[r²SCAN+DMFT at 600 K, paramagnetic] Ti5TaN6 (P63/mmc), double counting: following, bands: r2scan, kelvin: 600: DMFT spectral gap in the paramagnetic state = 0.0 eV, DMFT mass enhancement = 1.19, linear specific-heat coefficient γ (DMFT, per f.u.) = 12.5 mJ/(mol K²), long-time local moment from DMFT = 0.11 μB, instantaneous local moment from dynamical mean-field theory = 1.425 μB